Computed values

Formula & Space group & Case & Functional & Result \\
\hline
SbCl5 & P21/c & - & rVV10 & electron effective mass 0.72 m_e \\
V$_{2}$O$_{5}$ & Pmma & - & WC & N(E) within ~0.4 eV of E$_{F}$ 0.175 states/eV per atom \\
CrAg$_{2}$S$_{2}$F & P$\bar{3}$m1 & spins parallel & WC+U & magnetic moment 0.50 μ_B/atom \\
Ta2SnS4Se2 & P3m1 & - & r2SCAN+rVV10 & N(E) within ~0.2 eV of E$_{F}$ 0.648 states/eV per atom \\
elpasolite Cs2NaYBr6 & Fm-3m & -0.8% biaxial strain in the (001) plane & rSCAN & strain energy 0.669 meV per atom; ⟨σ$_{∥}$⟩ (tension positive) -0.345 GPa \\
BaEuCu2Se2F2 & P4mm & -1% biaxial strain in the (001) plane & r2SCAN & magnetic moment 0.87 μ_B/atom \\
MgSr$_{2}$Br$_{6}$ & C2/m & - & PET-MAD-S 1.6+D3(BJ) (machine-learned potential) & ΔE$_{f}$ -2.35 eV/atom \\
Sc6PtSe2 & P-62m & on the lattice of Sc6PtTe2 & LDA & N(E) within ~0.2 eV of E$_{F}$ 1.354 states/eV per atom \\